Simulation summary

Q: What does r²SCAN+rVV10 give for a neutral Ga atom on Si's site in hydrogen-terminated Si(110) surface (A_cell = 1.25 nm²)?
A: The Hirshfeld charge of the Ga atom (in the top atomic layer) is 0.04 e, the Hirshfeld charge of the Ga atom (in the second atomic layer) is 0.00 e, the Hirshfeld charge of the Ga atom (in the third atomic layer) is -0.01 e, the Hirshfeld charge of the Ga atom (in the fourth atomic layer) is -0.01 e, the Hirshfeld charge of the Ga atom (in the sixth atomic layer) is -0.01 e and the Hirshfeld charge of the Ga atom (in the top atomic layer, without that site's H) is 0.13 e.